First-principles data

Calculations on ordered Mg$_{0.5}$Cd$_{0.5}$Se [P$\bar{4}$m2] ((100)-plane biaxial strain: +0.75%) with r2SCAN meta-GGA yield a cell volume per atom of 27.8 Å³ per atom. Experiment gives BaO (Fm-3m) a cohesive energy of 983 kJ/mol (298 K, standard enthalpy of atomisation). With AFQMC, we obtain for barium monoxide [P6$_{3}$/mmc] a cohesive energy E$_{c}$ of 5.019 eV atom⁻¹. Calculations on akimotoite (magnesium metasilicate) (under uniaxial strain of +4.5% in the [0001] direction, other dimensions fixed) with r2SCAN meta-GGA yield a strain energy E$_{s}$ of 18.82 meV per atom and a uniaxial stress (tension positive) of 15.20 GPa. With r2SCAN meta-GGA, we obtain for SrZrP2O8 [C2/m] a cell volume per atom of 14.0 Å³ per atom. With DFT (PBEsol), we obtain for GaY$_{2}$Te [R$\bar{3}$m] (keeping the La$_{2}$GaTe lattice) a density of electronic states g(E) within roughly 0.2 eV on either side of the Fermi level of 0.496 states/eV per atom, a Fermi velocity averaged over the Fermi surface of 4.519 10⁵ m/s, an orientationally averaged unscreened plasma frequency of 2.969 eV, an ω$_{p}$ (basal plane) of 3.416 eV, an intraband plasma frequency ω$_{p}$ (E ∥ c) of 1.763 eV and a direction-averaged ρλ of 26.15 10⁻¹⁶ Ω m². Calculations on ordered Mg$_{0.5}$Zn$_{0.5}$O [C2/m] (-2% strain applied along the [010] axis) with MACE-MPA-0+D3(BJ) (machine-learned potential) yield a cell volume per atom of 9.5 Å³ per atom. With r2SCAN meta-GGA, we obtain for Cu2STe [P-4m2] (+1.6% biaxial strain in the (100) plane) an electron-phonon mass enhancement parameter λ of 0.472 and a 300 K electron mean free path of 6.373 nm. With r2SCAN meta-GGA, we obtain for ZrLiSe$_{2}$ [P$\bar{3}$m1] a basal-plane ρλ of 12.54 10⁻¹⁶ Ω m² and a ρλ along the c-axis of 94.79 10⁻¹⁶ Ω m². With DFT (PBEsol), we obtain for TaRbSI$_{3}$Cl [P1] (remark: doubtful: the cell and its end members may not have kept one structure) an energy relative to the composition-weighted average of RbTaSCl$_{4}$ and RbTaSI$_{4}$ in their C2 forms of 9.010 meV per atom. Calculations on TlInBi2S4 [R-3m] (2 + 2 superlattice) with DFT (PBEsol) yield a cell volume per atom of 25.5 Å³ per atom. Calculations on NaScAg2Cl6 [R3] with DFT-LDA (remark: doubtful) yield a CBM effective mass of 2.28 m_0. With r2SCAN meta-GGA, we obtain for MoNbSSe$_{3}$ [P3m1] (remark: doubtful: it includes the strain energy of another functional's geometry) a heat of formation of -0.87 eV atom⁻¹. With SevenNet-0 (machine-learned potential), we obtain for Ag$_{3}$SeF [R3] a heat of formation of -0.43 eV atom⁻¹. With PBEsol+DMFT, we obtain for Zn$_{3}$Mo [P4/mmm] a calculated bandgap of 0.00 eV. With PET-OMat-S (machine-learned potential), we obtain for Ca$_{4}$PI$_{5}$ [C2/m] a lowest optical-branch frequency at the BZ center (negative for an imaginary mode) of 37.96 cm-1. With rMS-RPBEl, we obtain for platinum digermanide [Fm$\bar{3}$m] a heat of formation of -0.40 eV atom⁻¹.